DFT results

| Crystal | Symmetry | Case | Functional | Remark | Result |
|---|---|---|---|---|---|
| CaNiGe | P4/nmm | - | DFT-r2SCAN | - | volume 19.1 Å³ per atom |
| ZnSn(BO₃)₂ | #148 | - | DFT-r2SCAN | - | volume 9.6 Å³ per atom |
| Cs₂PbW₃O₁₂ | #212 | - | DFT-r2SCAN | - | density 7.04 g/cm³; energy above competing phases 13 meV/atom; cohesive energy 5.61 eV/atom |
| KDyP2O7·2H2O | P21/c | - | DFT-r2SCAN | - | density 3.29 g/cm³; energy above competing phases 36 meV/atom |
| Rh2InGa | P4/mmm | (001) surface | DFT-r2SCAN | - | work function 3.83 eV |
| Ni₂Cu₇Be₈Pb | #129 | - | DFT-PBEsol | - | volume 10.7 Å³ per atom |
| 2H-niobium(IV) telluride | - | (0001) surface | r2SCAN+rVV10 | - | work function 5.24 eV |
| Ir₈Pd₃Hg₃CdGa₃Al₆ | #99 | - | DFT-r2SCAN | - | magnetic moment 0.00 μB per atom |
| V4Ir | I4/m | - | DFT-r2SCAN | - | volume 13.2 Å³ per atom |
| La₂SnO₂S₃ | #62 | - | DFT-HSE06 | - | calculated least direct gap 2.81 eV |
| Sc₆V₇W₂N₅ | #129 | - | DFT-r2SCAN | - | density 6.72 g/cm³; energy above competing phases 53 meV/atom; cohesive energy 5.90 eV/atom; states at Fermi level 0.57 per eV per atom |
| BiZnTaO₆ | #102 | - | a learned potential, on a structure that the potential relaxed and DFT didn't | - | volume by a learned potential, on a structure that it relaxed and DFT didn't 11.96 Å³ per atom; formation energy by a learned potential, on a structure that it relaxed and DFT didn't -1.903 eV per atom; energy above rivals by a learned potential, on a structure that it relaxed and DFT didn't 91 meV per atom |
| CuMgSe₄O₁₀ | #2 | - | r2SCAN+U+rVV10 | - | magnetic moment 0.00 μB per atom |
| Sr₁₀V₆O₂₅ | #174 | - | DFT-r2SCAN | - | volume 15.9 Å³ per atom |
| Cu₅Sb₄Te₅ | #44 | - | DFT-r2SCAN | - | magnetic moment 0.00 μB per atom |
| Sr₈O₇ | #123 | - | r2SCAN+rVV10 | - | magnetic moment 0.00 μB per atom |
| NaBa₄Lu₃H₆O₆ | #14 | - | HSEsol | - | calculated band gap 4.03 eV |
| Mg₂HgF₆ | #136 | - | DFT-r2SCAN | - | formation energy -3.05 eV per atom |
| KNbO₂ | #187 | - | DFT-r2SCAN | - | shear modulus 96 GPa; Young's modulus 238 GPa |
| Bi2SiS4 | Ccce | - | DFT-HSE06 | - | calculated band gap 1.32 eV |
| HfGeSb6Te12 | P3m1 | - | r2SCAN+rVV10 | - | density 6.31 g/cm³; energy above competing phases 21 meV/atom; cohesive energy 3.11 eV/atom |
| EuAl35ON35 | P3m1 | - | DFT-r2SCAN | the magnetic order is undecided | magnetic moment 0.10 μB per atom |
| Na₃InGa₂O₆ | #12 | - | DFT-HSE06 | - | calculated band gap 4.45 eV |
| Li4HgSn3F18 | R-3 | - | r2SCAN+rVV10 | - | shear modulus 30 GPa; Young's modulus 77 GPa |
| Pd₁₇Se₁₅ | #221 | (110) surface, slab: large | learned potential, on a structure that it relaxed and DFT didn't | - | adsorption energy of C by a learned potential, on a structure that it relaxed and DFT didn't 3.25 eV; adsorption energy of CH3 by a learned potential, on a structure that it relaxed and DFT didn't 0.51 eV; adsorption energy of C less that of CH3 by a learned potential, on a structure that it relaxed and DFT didn't 2.74 eV |
| Nb₂N₃ | #71 | - | DFT-r2SCAN | - | volume 12.1 Å³ per atom |
| (COTe)(CO₂)₇ | #146 | - | DFT-r2SCAN | - | calculated band gap 4.25 eV |
| Ca2HgCdMo4O16 | P-4 | - | r2SCAN+rVV10 | - | magnetic moment 0.00 μB per atom |
| Re₂₅Co₃B₁₂ | #6 | - | DFT-r2SCAN | - | volume 11.6 Å³ per atom |
| La2ReO5 | I4/m | (121) surface | r2SCAN+rVV10 | - | surface energy 1.02 J/m² |
| HfNi₁₂Zn₃ | #229 | (111) surface | DFT-r2SCAN | on (111), next to Hf and Ni | barrier to splitting gaseous N2 in r2SCAN 0.95 eV; barrier to splitting adsorbed N2 in r2SCAN 1.82 eV; transition-state energy for splitting N2 in r2SCAN 0.95 eV; energy of N2's fragments side by side in r2SCAN -0.51 eV |
| ZnGaF₅ | #15 | - | HSEsol | - | formation energy -2.64 eV per atom |